strontium monoxide (SrO) (P63/mmc) | r2SCAN+rVV10 | formation energy: -3.0 eV per atom [measured: SrO (NaCl type, Fm-3m): formation enthalpy -141.1 kcal/mol]
lithium chloride (LiCl) (P63/mmc) | r²SCAN | formation energy: -2.1 eV per atom [measured: LiCl (Fm-3m): formation enthalpy -408.6 kJ/mol (298 K)]
Yb2CdSb2 (Cmc21) | r2SCAN+rVV10 | formation energy: -0.9 eV per atom
La2 Si1 Te1 (R-3m) | r2SCAN+rVV10 | formation energy: -1.4 eV per atom
Br2 F2 K2 Pd1 (Cm) | r²SCAN | formation energy: -1.8 eV per atom
Li2Pt2H3 (Cmmm) | r²SCAN | formation energy: -0.5 eV per atom
Lu1 S2 Tl1 (P-3m1) | r2SCAN+rVV10 | formation energy: -1.7 eV per atom
tetragonal perovskite SrNbO3 (I4/mcm) | r²SCAN | formation energy: -3.1 eV per atom
Cu1 Li1 Pt2 (Imma) | r²SCAN | formation energy: -0.4 eV per atom
Ni5Ga3 (Cmmm) | r²SCAN | formation energy: -0.4 eV per atom
Ni2 Sn1 Y2 (Immm) | r²SCAN | formation energy: -0.6 eV per atom
Cs1 H4 O5 Sb1 (P-1) | HSE06 | formation energy: -1.3 eV per atom
Cs1 Cu3 S2 (P-3m1) | HSE06 | formation energy: -0.7 eV per atom
Ba3 N3 Re1 (P63/m) | r2SCAN+rVV10 | formation energy: -0.9 eV per atom
Mn2ZnAs2 (C2/m) | r2SCAN+rVV10 | formation energy: -0.2 eV per atom
Br6 Pb4 Se1 (Imm2) | r2SCAN+rVV10 | formation energy: -1.0 eV per atom
lithium calcium orthosilicate (Li2CaSiO4) (I-42m) | r²SCAN | formation energy: -2.9 eV per atom
Br3 Nb1 S1 (P63/m) | r2SCAN+D4 | formation energy: -0.9 eV per atom
Ge3 Os1 Ru1 (Pbcn) | r2SCAN+rVV10 | formation energy: -0.2 eV per atom
B2 CaPd | PBE | formation energy: -0.7 eV per atom
B1 Sn3 V2 Zr3 (P63/mcm) | r²SCAN | formation energy: -0.6 eV per atom
hafnyl fluoride (HfOF2) (P4/mmm) | r²SCAN | formation energy: -3.8 eV per atom
Ni3 P2 Ti1 (Pmn21) | PBEsol | formation energy: -0.9 eV per atom
Cs2Pt (P4/nmm) | r2SCAN+rVV10 | formation energy: -0.1 eV per atom